Simulation summary

compound  space group  system  theory  calculated smallest direct gap [eV]
ordered LiTa0.5Nb0.5O3  No. 5  -4.5% biaxial strain in the (001) plane, other dimensions held  DFT-PBE  3.546